## ScSbSe<sub>3</sub> in #11
r2SCAN+D3(BJ) results
remark: without LO-TO splitting
highest zone-center phonon: 269 cm⁻¹

## C<sub>2</sub>ClNO in #2, at p = 1.5 GPa
PET-OMAD-S+D3(BJ) (machine-learned potential) results
remark: without LO-TO splitting
highest zone-center phonon: 2263 cm⁻¹

## Ba<sub>2</sub>SrTiSn<sub>2</sub>O<sub>9</sub> in #164
PBEsol results
formation energy: -2.6 eV per atom

## YGaAl3N5 in Imm2, +1.5% biaxial strain in the (100) plane, other dimensions held
r²SCAN results
lowest optical phonon at the zone centre (negative if imaginary): 90.03 cm⁻¹
mean electronic relative permittivity: 5.219
long-wavelength refractive index (mean over directions): 2.285

## TaNbN<sub>2</sub> in #25
r²SCAN results
density: 11.58 g/cm³
mean distance to the nearest neighbour: 2.217 Å
lattice constant a: 2.902 Å
lattice constant b: 2.903 Å
lattice constant c: 10.28 Å
mean distance from the N site to its 6 nearest neighbours: 2.231 Å

## YPt5Te in P4/mmm
vdW-DF3-opt2 results
volume: 19 Å³ per atom

## TiCu<sub>2</sub>Al in #225
r2SCAN+D3(BJ)-ATM results
density of states within about 0.2 eV of the Fermi level: 0.392 states/eV per atom
mean Fermi velocity: 5.379 10⁵ m/s

## AlTe in R3m
r2SCAN+D3(BJ) results
volume: 31 Å³ per atom

## W<sub>5</sub>Ta<sub>4</sub> in #12, using the W<sub>5</sub>Mo<sub>4</sub> cell parameters
r²SCAN results
mean distance to the nearest neighbour: 2.712 Å
mean distance from the Ta site to its 8 nearest neighbours: 2.753 Å

## RbAgCdTe<sub>2</sub> in #119
PET-MAD-S 1.6+D3(BJ) (machine-learned potential) results
formation energy: -0.7 eV per atom

## V6WGe in Pm-3
PBEsol results
formation energy: -0.2 eV per atom

## Ir5LiAl4 in P4/mmm
PBEsol results
volume: 13 Å³ per atom

## BAlNP in Pmc21
PBEsol results
density of states within about 0.2 eV of the Fermi level: 0.205 states/eV per atom

## Sr2RuAlO6 in Fm-3m, +1.5% biaxial strain in the (001) plane, other dimensions held
MACE-MPA-0 (machine-learned potential) results
remark: not the ground state
energy relative to the unstrained cell: 5.667 meV/atom
mean in-plane stress, positive in tension: 4.931 GPa

## Sc<sub>3</sub>CuO<sub>6</sub> in #2, +1.5% (010) biaxial strain
r²SCAN results
lattice constant a: 3.308 Å
lattice constant b: 5.094 Å
lattice constant c: 6.704 Å
density: 4.427 g/cm³
mean distance to the nearest neighbour: 1.954 Å
shortest distance from Sc to its first shell of neighbours: 2.058 Å

## Zn<sub>4</sub>S<sub>2</sub>SeTe in #6, uniaxial strain ε = +1.6% along [100]
DD-RSH-CAM results
calculated smallest direct gap: 2.302 eV